Simulation summary

compound & system & theory & net Bader charge on the adsorbate [e] & work function change on adsorption [eV] & highest harmonic wavenumber of the adsorbate [cm-1] \\
\hline
PF$_3$-precovered Ru(0001) (2.9 PF$_3$ per nm²) with adsorbed H$_2$ & simulation cell of 1.02 nm² in the surface plane & rev-vdW-DF2 & -0.03 & -0.12 & 2338 \\